Calculated properties

r2SCAN meta-GGA run on NaGaH4 in P3121, trigonal finished: density = 2.09 g/cm³, energy above competing phases = 9 meV/atom, cohesive energy = 2.37 eV/atom
DFT (PBE) run on cubic K2SeBr6 in Fm-3m finished: formation energy = -0.90 eV/atom
r2SCAN+rVV10 run on Ag3TeBr in R3, rhombohedral finished: volume = 24.7 Å³/atom
r2SCAN meta-GGA run on SrNiSi in P213, cubic finished: computed band gap = 0.00 eV
r2SCAN+U run on Li5V3Te7O30 in P1, triclinic finished: formation energy = -1.59 eV/atom
r2SCAN+U run on NaCrW2O8 in P2/c, monoclinic finished: net magnetic moment = 0.00 μB/atom
r2SCAN+rVV10 run on Ni2Mn3V3O12 in P1, triclinic finished: formation energy = -2.19 eV/atom
r2SCAN+rVV10 run on Rb2NiC2 in P-3m1, trigonal finished: bulk modulus = 38 GPa